Simulation summary

orthorhombic GeSi$_{2}$O$_{6}$ in C222, orthorhombic, -1.6% biaxial strain in the (010) plane / PET-OMAD-S (machine-learned potential) / elastic strain energy 4.194 meV atom⁻¹ / ⟨σ$_{∥}$⟩ (tension positive) -2.826 GPa
Ba2BiTaO6 in R-3, -0.8% biaxial strain in the (0001) plane / r²SCAN / elastic strain energy 1.480 meV atom⁻¹ / ⟨σ$_{∥}$⟩ (tension positive) -1.906 GPa